Computed values

[PBEsol] AuCuSn2 (P-3m1), +1.5% uniaxial strain along [1-100]: mean transverse strain = -0.615 %
[PBEsol] Zr3CN2 (P-3m1), +1.5% uniaxial strain along [1-100]: mean transverse strain = -0.355 %
[PBE] Ga2In4Sb3As3 (P-4m2), +1% uniaxial strain along [110]: mean transverse strain = -0.350 %
[PBE] TiIrO4 (I-4m2), -1% uniaxial strain along [110]: mean transverse strain = 0.429 %
[PBEsol] AlScMgO4 (R3m), +1.6% uniaxial strain along [11-20]: mean transverse strain = -0.519 %
[PBE+D3(BJ)] ordered WS0.5Se1.5 (P3m1), +0.5% uniaxial strain along [1-100]: mean transverse strain = -0.072 %
[PBEsol] In2AlN3 (P-3m1), -1.2% uniaxial strain along [11-20]: mean transverse strain = 0.330 %
[r²SCAN] PbCdSeTe (R3m), -1.5% uniaxial strain along [11-20]: mean transverse strain = 0.520 %